Computed values

crystal  space group  system  method  remark  result
GaIn4Hf2  P4/mbm  neutral interstitial Ga (Ga_i), 28-atom host supercell  r2SCAN-L  doubtful  optical constant n at 589 nm 3.727
ordered Ba0.5Sr0.5RuO3  Imm2  -  r2SCAN  -  optical constant n at 589 nm 2.002; optical constant n at 193 nm 1.612
Rb2Cs2Au8As3P  C222  -  HSE06  doubtful  optical constant n at 589 nm 4.374
Pb2Sn2Ir  Pnc2  -  SCAN+rVV10  doubtful  optical constant n at 589 nm 3.249; extinction coefficient at 589 nm 3.771
Pb8Se3Te2S3  P2/m  -  r2SCAN  doubtful: two programs disagree under PBEsol  optical constant n at 589 nm 5.667
SiSbS3  R-3  -  HSEsol  doubtful  optical constant n at 589 nm 3.991
InAgGa2S4  I4/m  -  HSE06  doubtful  optical constant n at 589 nm 2.760; extinction coefficient at 589 nm 0.884; extinction coefficient at 193 nm 1.724
Ag2HgSiSe2Te2  Aem2  -  PBEsol  doubtful: two programs disagree under PBEsol  optical constant n at 589 nm 3.179
Al3Ru  P4_2/mnm  -  PBEsol  doubtful: two programs disagree under PBEsol  optical constant n at 589 nm 4.448; extinction coefficient at 589 nm 1.567
ordered Mg0.75Cd1.25Si  P-43m  -  SCAN  doubtful  optical constant n at 589 nm 5.336; optical constant n at 193 nm 0.507
MoMnSc2O6  R3  -  r2SCAN  -  optical constant n at 589 nm 2.070; optical constant n at 193 nm 2.621
CoAsP  P2_1/c  -  PBEsol  doubtful: two programs disagree under PBEsol  optical constant n at 589 nm 5.702; extinction coefficient at 589 nm 1.857
cassiterite (SnO2)  -  Ge-for-O substitution (Ge_O), 25% Ge doping  TPSS  doubtful  optical constant n at 589 nm 2.681
Mo5Ta7W4  P-43m  -  PBEsol  doubtful: two programs disagree under PBEsol  optical constant n at 589 nm 2.837; extinction coefficient at 589 nm 2.976; extinction coefficient at 193 nm 3.069
AlFeMnTi  F-43m  -  PBEsol  doubtful: two programs disagree under PBEsol  optical constant n at 589 nm 3.551; extinction coefficient at 589 nm 3.042; extinction coefficient at 193 nm 1.673
ordered Rb0.5Cs0.5Au2As  F222  -  rMGGAC  doubtful  optical constant n at 589 nm 3.485